Simulation summary

With HISS, we obtain for Hg3MgS2Te2 (Amm2) a volume of 29.3 Å^3/atom.